{"formula": "(11-20) Zr₂CSn MAX phase surface", "sg": "P6₃/mmc", "case": "8.4 Å thick film", "xc": "PBE", "E_surf [J m⁻²]": 1.86}
{"formula": "(11-20) MgZnO₂ surface", "sg": "R3m", "case": "4.8 Å thick film", "xc": "BLYP", "remark": "doubtful: it includes the strain energy of another functional's geometry", "E_surf [J m⁻²]": 1.08}
{"formula": "(010) TiSi surface", "sg": "Cmmm", "case": "8.3 Å thick film", "xc": "MACE-MPA-0 (machine-learned potential)", "E_surf [J m⁻²]": 1.23}
{"formula": "WC-type MoN", "sg": "P-6m2", "case": "(11-20) surface, 4.3 Å film", "xc": "PBE", "E_surf [J m⁻²]": 1.98}
{"formula": "(11-20) InGaP₂ surface", "sg": "P3m1", "case": "6.1 Å thick film", "xc": "PBEsol", "remark": "doubtful: it includes the strain energy of another functional's geometry", "E_surf [J m⁻²]": 0.69}
{"formula": "CeNiAs", "sg": "P63/mmc", "case": "(11-20) surface, 6.1 Å film", "xc": "SevenNet-0 (machine-learned potential)", "E_surf [J m⁻²]": 1.18}
{"formula": "(11-20) δ-WN surface", "case": "5.7 Å thick film", "xc": "LDA", "remark": "doubtful: it includes the strain energy of another functional's geometry", "E_surf [J m⁻²]": 2.28}
{"formula": "PdAu", "sg": "P-6m2", "case": "(11-20) surface, 8.4 Å film", "xc": "PET-OMat-S (machine-learned potential)", "E_surf [J m⁻²]": 1.22}
{"formula": "CoAuSi2", "sg": "Pmn21", "case": "(100) surface, 5.3 Å film", "xc": "PBE", "E_surf [J m⁻²]": 1.28}
{"formula": "(10-10) wurtzite InSb surface", "case": "8.1 Å thick film", "xc": "PET-MAD-S 1.6 (machine-learned potential)", "E_surf [J m⁻²]": 0.39}
{"formula": "(100) Ge₂SiC surface", "sg": "Pmn2₁", "case": "7.7 Å thick film", "xc": "r²SCAN+SOC", "remark": "doubtful: it includes the strain energy of another functional's geometry", "E_surf [J m⁻²]": 1.32}
{"formula": "(111) L12 MnPt₃ surface", "sg": "Pm-3m", "case": "6.7 Å thick film", "xc": "PW91", "remark": "doubtful: it includes the strain energy of another functional's geometry", "E_surf [J m⁻²]": 1.77}
{"formula": "(100) MnP surface", "sg": "Pnma", "case": "7.7 Å thick film", "xc": "SevenNet-l3i5 (machine-learned potential)", "E_surf [J m⁻²]": 2.34}
{"formula": "(11-20) LuY₂Ni₃Sb₃ surface", "sg": "P3m1", "case": "4.5 Å thick film", "xc": "PET-OMat-S+D3(BJ) (machine-learned potential)", "E_surf [J m⁻²]": 1.54}
{"formula": "BaMgGe", "sg": "P4/nmm", "case": "(100) surface, 6.9 Å film", "xc": "PBE", "remark": "doubtful: it includes the strain energy of another functional's geometry", "E_surf [J m⁻²]": 0.76}
{"formula": "(11-20) B₂AlP₂As surface", "sg": "P3m1", "case": "3.5 Å thick film", "xc": "PBE", "E_surf [J m⁻²]": 0.63}
{"formula": "(0001) hexagonal GeO₂ surface", "case": "7.6 Å thick film", "xc": "PBEsol", "E_surf [J m⁻²]": 0.86}
{"formula": "Ag4TiS4", "sg": "I-42m", "case": "(100) surface, 11.8 Å film", "xc": "PBE", "remark": "doubtful: it includes the strain energy of another functional's geometry", "E_surf [J m⁻²]": 0.42}
{"formula": "SnSiO4", "sg": "Cmmm", "case": "(010) surface, 6.4 Å film", "xc": "r2SCAN", "E_surf [J m⁻²]": 1.23}
{"formula": "(110) Pb₂SSe surface", "sg": "P4/mmm", "case": "6.0 Å thick film", "xc": "r2SCAN", "E_surf [J m⁻²]": 0.15}
{"formula": "GaScO3", "sg": "C2/m", "case": "(100) surface, 19.0 Å film", "xc": "PBE", "E_surf [J m⁻²]": 0.51}
{"formula": "(100) SrRu₂As₂ surface", "sg": "I4/mmm", "case": "4.2 Å thick film", "xc": "PET-OMat-S (machine-learned potential)", "E_surf [J m⁻²]": 1.25}
{"formula": "(11-20) ScInN₂ surface", "sg": "P3m1", "case": "3.5 Å thick film", "xc": "PBEsol", "E_surf [J m⁻²]": 1.43}
{"formula": "(10-10) ScRuGe surface", "sg": "P-62m", "case": "11.9 Å thick film", "xc": "PET-OMAD-S (machine-learned potential)", "E_surf [J m⁻²]": 2.10}
{"formula": "(100) Cd₄ZnTe₅ surface", "sg": "Imm2", "case": "9.2 Å thick film", "xc": "bond-order (force field)", "E_surf [J m⁻²]": 0.60}
{"formula": "LiGaS2", "sg": "I-42d", "case": "(110) surface, 10.0 Å film", "xc": "SevenNet-0 (machine-learned potential)", "E_surf [J m⁻²]": 0.46}
{"formula": "(11-20) GaAlBi₂ surface", "sg": "P3m1", "case": "8.9 Å thick film", "xc": "PBEsol", "E_surf [J m⁻²]": 0.37}
{"formula": "(10-10) CaMgS₂ surface", "sg": "R-3m", "case": "4.5 Å thick film", "xc": "PBE", "E_surf [J m⁻²]": 0.72}
{"formula": "fcc Ir", "sg": "Fm-3m", "case": "(001) surface, 17.3 Å film", "xc": "PBEsol", "E_surf [J m⁻²]": 3.39}
{"formula": "(110) NbP surface", "sg": "I4₁md", "case": "3.5 Å thick film", "xc": "rSCAN", "remark": "doubtful: it includes the strain energy of another functional's geometry", "E_surf [J m⁻²]": 2.20}
{"formula": "(11-20) EuGeN₂ surface", "sg": "P3m1", "case": "3.5 Å thick film", "xc": "PET-OMat-S (machine-learned potential)", "E_surf [J m⁻²]": 0.20}
{"formula": "(001) bcc Fe surface", "case": "8.5 Å thick film", "xc": "EAM (force field)", "E_surf [J m⁻²]": 1.79, "experimental value": "Fe (bcc, Im-3m): mean surface energy 2.1 J/m²"}